| compound | space group | method | result |
|---|---|---|---|
| IrCaTeO$_6$ | P-31c, no. 163 | r²SCAN shifted to the HSE06 gap | long-wavelength limit of the optical refractive index n$_∞$ 2.30; high-frequency dielectric constant ε$_∞$ 5.29; RI at 589 nm 2.39; zero-frequency electronic birefringence Δn(0) 0.576; Δn at 589 nm 1.624; direct optical absorption onset E$_{onset}$ at 1 μm⁻¹ 1.76 eV |
| AlInCa$_2$F$_8$ | P2/m, no. 10 | r²SCAN shifted to the HSE06 gap | long-wavelength limit of the optical refractive index n$_∞$ 1.61; high-frequency dielectric constant ε$_∞$ 2.58; RI at 589 nm 1.65; zero-frequency electronic birefringence Δn(0) 0.079; Δn at 589 nm 0.129; Abbe number 16 |
| C$_{16}$H$_{13}$N$_3$O$_5$S | P-1, no. 2 | r²SCAN+rVV10 shifted to the HSE06 gap | long-wavelength limit of the optical refractive index n$_∞$ 1.85; high-frequency dielectric constant ε$_∞$ 3.42; RI at 589 nm 1.92; zero-frequency electronic birefringence Δn(0) 0.512; Δn at 589 nm 0.616; Abbe number 14 |
| ScNiBaS$_3$ | P-1, no. 2 | r²SCAN shifted to the HSE06 gap | long-wavelength limit of the optical refractive index n$_∞$ 2.71; high-frequency dielectric constant ε$_∞$ 7.34; RI at 589 nm 2.54; zero-frequency electronic birefringence Δn(0) 0.470; Δn at 589 nm 1.286; direct optical absorption onset E$_{onset}$ at 1 μm⁻¹ 1.39 eV |
| PaAgSiO$_5$ | C2/c, no. 15 | r²SCAN shifted to the HSE06 gap | long-wavelength limit of the optical refractive index n$_∞$ 1.85; high-frequency dielectric constant ε$_∞$ 3.42; RI at 589 nm 1.88; zero-frequency electronic birefringence Δn(0) 0.054; Δn at 589 nm 0.059; Abbe number 36 |
| Al$_4$NiZnO$_8$ | R3m, no. 160 | r²SCAN+U shifted to the HSE06 gap | long-wavelength limit of the optical refractive index n$_∞$ 1.76; high-frequency dielectric constant ε$_∞$ 3.10; RI at 589 nm 1.78; Abbe number 57; direct optical absorption onset E$_{onset}$ at 1 μm⁻¹ 4.44 eV; calculated absorption onset energy minus bandgap 0.18 eV |
| CoCuO$_2$ delafossite | - | r²SCAN+U shifted to the HSE06 gap | long-wavelength limit of the optical refractive index n$_∞$ 2.72; high-frequency dielectric constant ε$_∞$ 7.41; RI at 589 nm 2.98; zero-frequency electronic birefringence Δn(0) 0.171; Δn at 589 nm 0.239; direct optical absorption onset E$_{onset}$ at 1 μm⁻¹ 3.21 eV |
| SnZnSi$_2$O$_6$ | C2/c, no. 15 | r²SCAN shifted to the HSE06 gap | long-wavelength limit of the optical refractive index n$_∞$ 1.82; high-frequency dielectric constant ε$_∞$ 3.33; RI at 589 nm 1.87; zero-frequency electronic birefringence Δn(0) 0.093; Δn at 589 nm 0.109; Abbe number 25 |